{"compound": "Ni4FeMn3", "space_group": "I4/mmm", "method": "SevenNet-0 (machine-learned potential)", "remark": "doubtful: it relaxed to a cell whose proportions differ from the given one's by over 8%", "lowest optical-branch frequency at the BZ center (negative for an imaginary mode) [cm-1]": 70.86}